Sc-Au-Zn compound ScAu2Zn (Fm-3m) by HSE → DOS near EF (about ±0.4 eV) 0.405 states/eV per atom
Ir-Al compound Ir2Al3 (P-3m1), neutral Al-on-Ir antisite (Al(Ir)), 45-atom cell by GGA-PBEsol → DOS near EF (about ±0.4 eV) 0.459 states/eV per atom
Mg2Ir5ZnB2 (P4/mbm), neutral B-on-Mg antisite, 40-atom cell by BEEF-vdW → DOS near EF (about ±0.4 eV) 0.352 states/eV per atom
Ca2IrRh3 (R-3m), neutral Rh vacancy, 24-atom cell by r2SCAN-L (remark: doubtful: the average over energy may be far from the value at the Fermi level itself, and can even change the other way) → DOS near EF (about ±0.4 eV) 0.934 states/eV per atom
Pt-Sn compound Pt2Sn3 (P6_3/mmc), vanadium replacing Sn (6-fold site), 16.7% V by WC → DOS near EF (about ±0.4 eV) 0.581 states/eV per atom, DOS spin polarization near EF 22.01 %, total spin magnetic moment of the cell 1.783 μB, largest local magnetic moment (spin contribution) 2.028 μB
epsilon-Fe2N (P-31m), C replacing N (C(N)) (site 1 of 2), 1 in 9 by GGA-PBEsol → DOS near EF (about ±0.4 eV) 0.995 states/eV per atom, DOS spin polarization near EF -48.46 %, total spin magnetic moment of the cell 24.65 μB, largest local magnetic moment (spin contribution) 1.452 μB
Zr2Pd2Cu2GaAl (P-4m2), neutral Pd-on-Ga antisite, 32-atom cell by r²SCAN → DOS near EF (about ±0.4 eV) 0.473 states/eV per atom
Cr3Al (Pm-3n) by LDA → DOS near EF (about ±0.4 eV) 0.630 states/eV per atom
Hf6InAl (P4/mmm), Pb substituting for Al, 1 in 4 by r²SCAN → DOS near EF (about ±0.4 eV) 0.821 states/eV per atom
Fe2P-type FeMnP, neutral vacancy on the P sublattice (V(P)) (next to 3 Fe and 6 Mn), 27-atom cell by rMS-RPBEl → DOS near EF (about ±0.4 eV) 0.317 states/eV per atom, DOS spin polarization near EF -21.60 %, total spin magnetic moment of the cell 41.95 μB, largest local magnetic moment (spin contribution) 3.272 μB
iron germanide Fe13Ge3 (Pm-3m) by r2SCAN+rVV10 → DOS near EF (about ±0.4 eV) 0.641 states/eV per atom, DOS spin polarization near EF -44.03 %, largest local magnetic moment (spin contribution) 2.875 μB
V-Pd-Zn compound VPd9Zn2 (P4/mmm), neutral vacancy on the Pd sublattice (v(Pd)) (site 3 of 4), 48-atom cell by BEEF-vdW → DOS near EF (about ±0.4 eV) 0.893 states/eV per atom
In-Ga-Sn compound In9Ga2Sn (Pmmm), neutral vacancy on the Ga sublattice (V(Ga)), 24-atom cell by GGA-PBEsol → DOS near EF (about ±0.4 eV) 0.448 states/eV per atom
lanthanum gold gallium antimonide La2Au4Ga3Sb (P-4m2) by GGA-PBEsol → DOS near EF (about ±0.4 eV) 0.495 states/eV per atom
Ti-W-Ni compound Ti2WNi (P4/mmm), neutral Ni-on-Ti antisite (Ni(Ti)), 32-atom cell by HSE → DOS near EF (about ±0.4 eV) 0.671 states/eV per atom
NpSbSe (P4/nmm) by HSE → DOS near EF (about ±0.4 eV) 0.107 states/eV per atom, DOS spin polarization near EF 56.95 %, largest local magnetic moment (spin contribution) 3.685 μB
Ag2ZnGeTe4 (I-42m), neutral Zn vacancy, 32-atom cell by HSE → DOS near EF (about ±0.4 eV) 0.336 states/eV per atom
FePt3 (P4/mmm), Al substituting for Pt (site 2 of 2), 1 in 24 by r²SCAN → DOS near EF (about ±0.4 eV) 0.652 states/eV per atom, total spin magnetic moment of the cell 0.042 μB, largest local magnetic moment (spin contribution) 3.630 μB
ordered Hf0.75Ti0.25N (P4/mmm) by HSE12s → DOS near EF (about ±0.4 eV) 0.308 states/eV per atom
B11 AuTi (P4/nmm), Zr replacing Au (Zr(Au)), 25% Zr by r²SCAN → DOS near EF (about ±0.4 eV) 1.060 states/eV per atom
S7SeSnW3 (P3m1), neutral vacancy on the S sublattice (V(S)) (site 3 of 7), 36-atom cell by r2SCAN+rVV10 (remark: doubtful: the cells may differ in a second way, such as a distortion that only some of them made, so their differences needn't come from the stated change) → DOS near EF (about ±0.4 eV) 0.031 states/eV per atom
Ti10CuSb5 (C2), neutral O interstitial, 32-atom cell by HSE → DOS near EF (about ±0.4 eV) 0.539 states/eV per atom
C40 TaSi2 (P6422), Au substituting for Ta, 11.1% Au by HSE → DOS near EF (about ±0.4 eV) 0.239 states/eV per atom
Ti-Nb compound TiNb5 (C2/m), Hf replacing Ti (Hf(Ti)), 1 in 4 by HSE → DOS near EF (about ±0.4 eV) 1.112 states/eV per atom